## Cr (100) [Im-3m]/B$_{4}$C (010) [Cm]
r²SCAN+rVV10 results
shortest film–substrate distance: 1.93 Å
potential step due to the interface dipole: -0.64 eV

## Fe$_{4}$(PO$_{4}$)$_{3}$(OH)$_{3}$ [C2/c, no. 15]
r²SCAN + SOC results
magnetic anisotropy energy density: 0.011 MJ/m³
MCA energy: 0.0044 meV per magnetic atom

## LaIr$_{2}$Si$_{2}$ [I4/mmm, no. 139]
r2SCAN results
magnitude of e²qQ/h at the Ir site: 143 MHz
maximum iridium nuclear quadrupole resonance (NQR) frequency: 71.7 MHz

## NdMn$_{4}$Al$_{8}$ [I4/mmm, no. 139]
r2SCAN results
remark: With all its spins parallel, the crystal lies 7.5 meV per spin above this order in r2SCAN, which is far less than in the model. So its spins don't follow the model, and none of these values can be relied on
Neel point ignoring 4f magnetism: 581 K
molecular-field ordering temperature without the contribution of the 4f moments: 840 K
Curie–Weiss temperature excluding 4f moments: -726 K

## NbI$_{3}$ [C2/c, no. 15]
r²SCAN+rVV10 results
C$_{11}$: 24.3 GPa
C$_{12}$: 6.3 GPa
C$_{13}$: 6.5 GPa
C$_{22}$: 24.3 GPa
C$_{23}$: 6.2 GPa
C$_{33}$: 40.9 GPa

## Na$_{2}$ZnGeO$_{4}$ [Pc, no. 7]
r2SCAN results
remark: signs depend on the cell's orientation
second-order NLO tensor element d$_{13}$: 0.14 pm/V

## LaMgIr$_{2}$Ge$_{2}$ [P-3m1, no. 164], 193Ir Mössbauer spectroscopy
r2SCAN results
quadrupole splitting (QS) at the Ir site: 3.28 mm/s
V$_{zz}$(Ir): 21.3 ×10²¹ V/m²
η$_{Q}$(Ir): 0.00

## Bi2RuO5 [P21/c]
r2SCAN results
net spin moment: 0.00 μ_B/atom

## RbCeHgTe$_{3}$ [Cmcm, no. 63]
r²SCAN+rVV10 results
η$_{Q}$(Rb): 0.23
V$_{zz}$(Hg): -13.9 ×10²¹ V/m²
η$_{Q}$(Hg): 0.43

## Rb2AuAs [Cmcm]
r²SCAN+rVV10 results
magnitude of e²qQ/h at the Au site: 687 MHz
maximum gold nuclear quadrupole resonance (NQR) frequency: 344 MHz

## InS [Pnnm, no. 58], Br$_{S}$ defect, at the chemical potential limit most favorable to the defect
r²SCAN with HSE06 band edges results
remark: further charges may be stable
formation energy at the VBM for charge state -1: 3.40 eV

## Cs$_{2}$LiAl$_{3}$F$_{12}$ [R-3m, no. 166], O$_{F}$ defect, Wyck. 18h, x/a = 0.13, y/b = 0.87, z/c = 0.18, allowed chemical potentials that minimize the defect's E$_{f}$
r²SCAN with HSE06 band edges results
defect formation energy at mid-gap: 1.07 eV